Calculated properties

Q: What does transition-state theory on HSE06-D3(BJ)//r2SCAN+rVV10 give for the reaction Hf(NMe2)4 → HfC8H24N4(H)* (in which the surface's O-H bond parts, with what it took from the surface in brackets; Hf(NMe2)4 = tetrakis(dimethylamido)hafnium) at a full inhibitor layer of octylphosphonic acid (bound by OctPO3H2 + OH* → PC8H17O3* + H* + H2O; 5.0 per nm²), less one molecule per cell, on amorphous HfO2 with 6.7 OH per 100 Å² of surface (surface cell area 1.19 nm², p = 10 Pa) (remark: not checked against measurements; from a constrained structure, not a true saddle; one patch of a glass that a learned potential made; the final products' energy is unknown; the reference layer relaxed to a lower form; with estimated vibrations)?
A: The log10 of the net turnover frequency in s⁻¹ at 150 °C, neglecting competing reactions is -44.2, the log10 of the net turnover frequency in s⁻¹ at 250 °C, neglecting competing reactions is -36.8 and the log10 of the net turnover frequency in s⁻¹ at 350 °C, neglecting competing reactions is -31.7.

Q: What does transition-state theory on rev-vdW-DF2//r2SCAN+rVV10 give for the reaction Ru(chd)(CO)3 → Ru(CO)3* + chd* (Ru(chd)(CO)3 = tricarbonyl(1,3-cyclohexadiene)ruthenium) at a full inhibitor layer of acetylacetone (enol) (bound by Hacac → C5H7O2* + ½ H2; 2.7 per nm²), less one molecule per cell, on bare Cu(111) (1.48 nm² cell, gas at 10 Pa) (remark: not checked against measurements; a by-product's leaving isn't counted; a higher saddle may lie on the way; the inhibitors move aside, over an unknown barrier; the product can fall back, so it assumes a further step that takes 1 s; with estimated vibrations)?
A: The log10 of the net turnover frequency in s⁻¹ at 150 °C, neglecting competing reactions is -5.6, the log10 of the net turnover frequency in s⁻¹ at 250 °C, neglecting competing reactions is -7.0 and the log10 of the net turnover frequency in s⁻¹ at 350 °C, neglecting competing reactions is -7.9.

Task: estimate the r2SCAN+rVV10 result for the reaction [C6H6N]* + Ru(acac)2(CO)2 → [C6H6N]Ru(acac)2(CO)* + CO (Ru(acac)2(CO)2 = bis(acetylacetonato)dicarbonylruthenium) at a full inhibitor layer of aniline (bound by aniline → C6H6N* + ½ H2; 4.5 per nm²), less one molecule per cell, on clean (100)-oriented TiN surface (lateral cell area: 1.78 nm²).
Answer: q_Bader of the reacting N atom at the transition state -1.25 e, q_Bader of the reacting Ru atom at the transition state 1.41 e and q_Bader of the reacting C atom at the transition state 1.14 e

Q: What does transition-state theory on rev-vdW-DF2//r2SCAN+rVV10 give for the reaction O-H* + Hf(NMe2)4 → O-Hf(NMe2)3* + HNMe2 (Hf(NMe2)4 = tetrakis(dimethylamido)hafnium) on hydroxylated rutile SnO2(110), with 4.7 terminal OH and 4.7 bridging OH per nm² (surface cell area 1.29 nm², p = 10 Pa) (remark: this method missed its lab check on sticking probabilities; a lower, reacted state exists; an upper limit; no saddle was found; sensitive to the slab's thickness)?
A: The log10 of the reactive sticking coefficient at 250 °C is 0.0.

Task: estimate the transition-state theory on rev-vdW-DF2//r2SCAN+rVV10 result for bis(ethylcyclopentadienyl)ruthenium adsorbed on a full inhibitor layer of 3-hexyne (bound by hexyne + H* → C6H11*; 2.7 per nm²) on native oxide of molybdenum, modeled as amorphous MoO3 with 4.1 OH per nm² (lateral cell area: 1.46 nm²) (remark: not checked against measurements; one patch of a glass that a learned potential made; with estimated vibrations).
Answer: log10[k_des,mol (s⁻¹)] at 150 °C 12.5

Task: estimate the transition-state theory on r2SCAN+rVV10 result for the reaction O-H* + NiCp2 → O-Ni(C5H5)* + CpH (NiCp2 = bis(cyclopentadienyl)nickel) at a full inhibitor layer of (dimethylamino)trimethylsilane (bound by SiMe3(NMe2) + H* → SiC3H9* + C2H7N; 0.7 per nm²) on methylated amorphous SiO2 with 2.8 × 10¹⁴ Si-CH3/cm² and 1.4 × 10¹⁴ OH/cm² (SiOCH model) (surface cell area 1.45 nm², p = 10 Pa) (remark: not checked against measurements; one patch of a glass that a learned potential made; the slab may have a lower form; with estimated vibrations).
Answer: log10 of the net turnover frequency in s⁻¹ at 150 °C, neglecting competing reactions -11.7, log10 of the net turnover frequency in s⁻¹ at 250 °C, neglecting competing reactions -9.6 and log10 of the net turnover frequency in s⁻¹ at 350 °C, neglecting competing reactions -8.1

Q: What does r2SCAN+rVV10 give for the reaction Hf(NMe2)4 → C8H23HfN4* + H* (by C-H scission; Hf(NMe2)4 = tetrakis(dimethylamido)hafnium) at a full inhibitor layer of aniline (bound by aniline → C6H6N* + ½ H2; 2.7 per nm²) on bare (110) face of tungsten (lateral cell area: 1.48 nm²) (remark: not checked against measurements; the inhibitors move aside, over an unknown barrier)?
A: The energy change of reaction from isolated reactants to adsorbed products is -0.86 eV.

Q: What does rev-vdW-DF2//r2SCAN+rVV10 give for the reaction MoO2Cl2 → MoOCl2* + O* at a full inhibitor layer of pyridine (bound by pyridine → C5H4N* + ½ H2; 5.2 per nm²) on bare cubic TaN(100), distorted (1.54 nm² cell) (remark: not checked against measurements; the ideal slab's distortion is peculiar to this cell; the reference layer relaxed to a lower form)?
A: The saddle-point energy relative to the isolated reactants is 0.87 eV, the inhibitor-induced shift in transition-state energy (inhibited minus uninhibited surface, each at its best site) is 5.45 eV and the energy change of reaction from isolated reactants to adsorbed products is -0.53 eV.

Task: estimate the transition-state theory on optB88-vdW//r2SCAN+rVV10 result for triisobutylaluminium adsorbed on a full inhibitor layer of aniline (bound by aniline → C6H6N* + ½ H2; 2.6 per nm²), less one molecule per cell, on bare Mo(110) (1.54 nm² cell, gas at 10 Pa) (remark: not checked against measurements; with estimated vibrations).
Answer: log10 of the equilibrium fractional coverage by the intact molecule at 250 °C, ignoring reactions 0.0

Q: What does optB88-vdW//r2SCAN+rVV10 give for the reaction Ru(EtCp)2 → C14H17Ru* + H* (by C-H scission, on the surface's metal atoms; Ru(EtCp)2 = bis(ethylcyclopentadienyl)ruthenium) on bare tetragonal W2N(001), β-Mo2N-type (lateral cell area: 1.46 nm²) (remark: r2SCAN+rVV10 missed its lab check on barriers; crowded by its periodic images; its electronic state is in doubt; the adsorbed molecule has a nearly broken bond; the slab has a lower form)?
A: The energy barrier with respect to the adsorbed state is 0.21 eV.

Q: What does transition-state theory on optB88-vdW//r2SCAN+rVV10 give for H2 adsorbed on Si(100)-(2×1), with one H on each dimer atom, carrying the product of Mo(C6H6)2 → Mo(C6H6)* + C6H6 (1.18 nm² cell, gas at 10 Pa) (remark: not checked against measurements; a bond of the adsorbed molecule is much longer than in the gas; the precursor's own reaction is doubtful)?
A: The log10 of the equilibrium fractional coverage by the intact molecule at 250 °C, ignoring reactions is -4.8.

Q: What does transition-state theory on r2SCAN+rVV10 give for H2 adsorbed on disordered RuO2 layer on Ru(0001), with 3.8 OH per nm² (a model of ruthenium's native oxide), carrying the product of O-H* + MoO2Br2 → O-MoO2Br* + HBr (surface cell area 1.57 nm², p = 10 Pa) (remark: not checked against measurements; one patch of a glass that a learned potential made)?
A: The log10 of the equilibrium fractional coverage by the intact molecule at 250 °C, ignoring reactions is -7.5.

Task: estimate the transition-state theory on rev-vdW-DF2//r2SCAN+rVV10 result for the reaction HfCl4 → HfCl4* (between the inhibitors) at a full inhibitor layer of (dimethylamino)dimethyl(octyl)silane (bound by SiMe2(nOct)(NMe2) → SiC12H28N* + ½ H2; 1.9 per nm²) on bare (0001) face of ruthenium (surface cell area 1.57 nm², p = 10 Pa) (remark: not checked against measurements; from a constrained structure, not a true saddle; the inhibitors move aside, over an unknown barrier; the top may be a constrained point on the way into the layer; with estimated vibrations).
Answer: log10 of the net turnover frequency in s⁻¹ at 150 °C, neglecting competing reactions 3.7, log10 of the net turnover frequency in s⁻¹ at 250 °C, neglecting competing reactions 2.9 and log10 of the net turnover frequency in s⁻¹ at 350 °C, neglecting competing reactions 1.7

Task: estimate the ωB97M-V//r2SCAN+rVV10 result for the reaction Ru(C5H5)* + H2 → RuH(C5H5)* + H* (with that H on an atom that held the fragment) on O-Ru(C5H5)*-bearing amorphous Al2O3 (7.2 OH per nm²) from O-H* + Ru(C5H5)2 → O-Ru(C5H5)* + C5H6 (lateral cell area: 1.11 nm²) (remark: not checked against measurements; a bond of the adsorbed molecule is much longer than in the gas; one patch of a glass that a learned potential made; the slab has a lower form).
Answer: energy barrier with respect to the adsorbed state 1.11 eV

Task: estimate the r2SCAN+rVV10 result for H2 adsorbed on Cu2O(100) with 5.6 bridging OH per nm² (a model of copper's native oxide), carrying the product of Mo(cht)(CO)3 → Mo(cht)(CO)2* + CO (lateral cell area: 1.43 nm²) (remark: the reference surface relaxed to a lower form).
Answer: nearest-neighbour distance from the molecule's H to surface O 2.64 Å and total Bader charge of the adsorbed molecule -0.01 e

Task: estimate the transition-state theory on r2SCAN+rVV10 result for MoO2Cl2 adsorbed on a full inhibitor layer of acetic acid (bound by AcOH → C2H3O2* + ½ H2; 7.2 per nm²) on bare Pt(111) (1.67 nm² cell, gas at 10 Pa) (remark: not checked against measurements; with estimated vibrations).
Answer: log10 of the equilibrium fractional coverage by the intact molecule at 400 °C, ignoring reactions -8.8

Task: estimate the transition-state theory on r2SCAN+rVV10 result for the reaction O-[C3H9Si]* + HfCl4 → O-HfCl3* + [C3H9Si]Cl at a full inhibitor layer of (dimethylamino)trimethylsilane (bound by SiMe3(NMe2) + H* → SiC3H9* + C2H7N; 3.0 per nm²) on hydroxylated ZrO2(-111) in the monoclinic phase, with 4.5 bridging OH/nm² (surface cell area 1.33 nm², p = 10 Pa) (remark: not checked against measurements; from a constrained structure, not a true saddle; the top may be a constrained point on the way into the layer; with estimated vibrations).
Answer: activation energy for reaction out of the adsorbed state from the Arrhenius equation at 250 °C 0.81 eV, log10(A / s⁻¹) for the reaction from the adsorbed state at 250 °C 10.6, decadic logarithm of the rate coefficient in s⁻¹ for reaction out of the adsorbed state at 250 °C 2.8 and log10 of the reactive sticking coefficient at 250 °C -11.5

Task: estimate the r2SCAN+rVV10 result for Mo(CO)6 adsorbed on clean (111) face of CoSi2 exposing a Si-Co-Si triple layer (lateral cell area: 1.10 nm²) (remark: not checked against measurements; a lower, reacted state exists; includes a rearrangement of the surface; the adsorbed molecule has a nearly broken bond).
Answer: ΔE_ads for the molecularly adsorbed state (negative = stable) -0.99 eV

Q: What does transition-state theory on optB88-vdW//r2SCAN+rVV10 give for tetrakis(dimethylamido)hafnium adsorbed on a full inhibitor layer of (dimethylamino)trimethylsilane (bound by SiMe3(NMe2) → SiC3H9* + C2H6N*; 1.3 per nm²), less one molecule per cell, on clean (001) surface of C54-type TiSi2 (lateral cell area: 1.57 nm²) (remark: not checked against measurements; the slab has a lower form; with estimated vibrations)?
A: The Arrhenius Ea for molecular desorption at 250 °C is 3.24 eV, the log10[k_des,mol (s⁻¹)] at 150 °C is -14.5, the log10[k_des,mol (s⁻¹)] at 250 °C is -7.1 and the log10[k_des,mol (s⁻¹)] at 350 °C is -2.1.